rSCAN predicts that MgAu2Al (P63/mmc) has a density of electronic states g(E) within roughly 0.4 eV on either side of the Fermi level of 0.207 states/eV per atom.
SCAN predicts that CuAl4 (C2/m) has a density of electronic states g(E) within roughly 0.4 eV on either side of the Fermi level of 0.348 states/eV per atom.
DFT (PBEsol) gives Hf2NiCu3Al2 (P3m1) a density of electronic states g(E) within roughly 0.4 eV on either side of the Fermi level of 0.433 states/eV per atom.
HSE06 hybrid DFT gives BaMg2AuZn (I4mm) a density of electronic states g(E) within roughly 0.4 eV on either side of the Fermi level of 0.575 states/eV per atom.
HSE06 hybrid DFT predicts that PdAuSn8 (C222) (1 + 1 superlattice) has a density of electronic states g(E) within roughly 0.4 eV on either side of the Fermi level of 0.329 states/eV per atom.
r2SCAN meta-GGA predicts that Ru3P2 (P-3m1) has a density of electronic states g(E) within roughly 0.4 eV on either side of the Fermi level of 0.539 states/eV per atom.
r2SCAN meta-GGA predicts that Mg4RhNiAuAg (R-3m) (2 + 2 superlattice) has a density of electronic states g(E) within roughly 0.4 eV on either side of the Fermi level of 0.412 states/eV per atom.
HSE06 hybrid DFT predicts that AgCu2I4 (P-42m) has a density of electronic states g(E) within roughly 0.4 eV on either side of the Fermi level of 0.623 states/eV per atom.
SCAN+rVV10 gives YPt2Pb (P63/mmc) a density of electronic states g(E) within roughly 0.4 eV on either side of the Fermi level of 0.461 states/eV per atom.
optB86b-vdW predicts that CaSi2 (I41/amd) has a density of electronic states g(E) within roughly 0.4 eV on either side of the Fermi level of 0.275 states/eV per atom.
DFT (PBEsol) gives BaSr3In4As4 (I4mm) a density of electronic states g(E) within roughly 0.4 eV on either side of the Fermi level of 0.346 states/eV per atom.
DFT (PBEsol) gives ordered Cr2Al0.5Ga0.5 (P4/mmm) (1 + 1 superlattice) (remark: doubtful) a density of electronic states g(E) within roughly 0.4 eV on either side of the Fermi level of 0.631 states/eV per atom, a spin polarisation in the vicinity of the Fermi level of 4.40 %, a VRH shear modulus G of 113.4 GPa, a largest single-site spin moment (m_max) of 0.905 μB, a Poisson's ratio (Voigt–Reuss–Hill average) of 0.244 and an aggregate compressional wave velocity VP of 6.966 km/s.
HSE06 hybrid DFT gives rock-salt TaC (Fm-3m) a density of electronic states g(E) within roughly 0.4 eV on either side of the Fermi level of 0.260 states/eV per atom, a VRH shear modulus G of 246.8 GPa, a polycrystalline Young's modulus (Hill) of 600.4 GPa, an elastic stiffness coefficient c11 of 796.1 GPa, an elastic stiffness coefficient c12 of 130.9 GPa and an elastic stiffness coefficient c44 of 201.9 GPa. In the lab, TaC (Fm-3m) shows a shear modulus of 220 GPa (B1, 300 K), a Young's modulus of 537 GPa (face-centered cubic), a C11 of 550 GPa (B1, single crystal, neutron data), a C12 of 150 GPa (B1, single crystal, neutron data) and a C44 of 190 GPa (B1, single crystal, neutron data).
v2-sregTM predicts that NiPtAuZn (P4/mmm) (2 + 2 superlattice) has a density of electronic states g(E) within roughly 0.4 eV on either side of the Fermi level of 0.672 states/eV per atom, a spin polarisation in the vicinity of the Fermi level of -30.14 % and a largest single-site spin moment (m_max) of 0.753 μB.
rVV10 predicts that CoAg2NiAl4 (Pmmm) has a density of electronic states g(E) within roughly 0.4 eV on either side of the Fermi level of 0.371 states/eV per atom, a spin polarisation in the vicinity of the Fermi level of -10.49 % and a largest single-site spin moment (m_max) of 0.466 μB.
HSE06 hybrid DFT predicts that Ni4Au (Immm) has a density of electronic states g(E) within roughly 0.4 eV on either side of the Fermi level of 0.305 states/eV per atom, a spin polarisation in the vicinity of the Fermi level of -27.77 % and a largest single-site spin moment (m_max) of 0.912 μB.